Simulation summary

formula; system; method; remark; infrared intensity per cell for polarization perpendicular to the surface [km/mol]
amorphous SiO2 with 4.1 OH per nm²; band of the torsion of OH bonded to Si (one mode per cell) at the reacting site before the step O-H* + O-SiMe2(NMe2)* → (O)2SiMe2* + HNMe2 (earlier: SiMe2(NMe2)2 binds at O-H and loses NMe2 as HNMe2), 1.5 nm² cell; rev-vdW-DF2; "not checked against measurements; one small patch, and a learned potential made the glass"; 1.1